First-principles data

Formula	Symmetry	System	Theory	Reduction limit against Ca [V]	Capacity for Ca of the first step of reduction [mAh/g]	Oxidation limit against Ca [V]	Capacity for Ca of the first step of oxidation [mAh/g]
cubic CaPb3Se4	Pm-3m	metal: Ca	r²SCAN+rVV10	1.67	165	2.34	55